First-principles data

r²SCAN+rVV10 run on shorted metal-ferroelectric-metal structure of Pca2_1 HfO2(001) with Mo(110) as top and bottom electrodes, 8-cation-layer film, bcc Mo coherently strained to the film, atomically sharp interfaces, monodomain, polarization referenced to cubic fluorite, top interface: −1/2 O and +1/2 N per outermost cation, polarization toward the top interface (remark: not checked against measurements; includes any change in the interface's reconstruction) finished: energy change from the stoichiometric interface (relative to O2 and N2 at 0 K, uncorrected) = 2.21 eV per O replaced
PBEsol with a finer k-mesh on r²SCAN+rVV10 geometries run on a shorted capacitor of polar (Pca21) Hf0.5Zr0.5O2 (001) between RuAl(110) electrodes, 8 cation planes thick, ordered alloy, CsCl-type RuAl strained to fit the film, abrupt single-domain model, polarization counted from cubic fluorite, with 1/2 O removed and 1/2 F added for each outermost cation at its top interface, polarized toward the top interface (remark: not checked against measurements; includes any change in the interface's reconstruction) finished: energy change from the stoichiometric interface (relative to O2 and F2 at 0 K, uncorrected) = -0.11 eV per O replaced
PBEsol on r²SCAN+rVV10 geometries run on shorted Hf0.5Zr0.5O2-based FeCAP (Pca21 phase, (111) orientation) with Pt(111) electrodes, 6 cation planes thick, ordered alloy, fcc Pt strained to fit the film, abrupt single-domain model, polarization counted from cubic fluorite, with 1/2 O removed and 1/2 N added for each outermost cation at its top interface, polarized away from the top interface (remark: not checked against measurements; an energy is sensitive to the k-mesh; an electrode reconstructed in the reference capacitor; includes any change in the interface's reconstruction) finished: energy change from the stoichiometric interface (relative to O2 and N2 at 0 K, uncorrected) = 2.88 eV per O replaced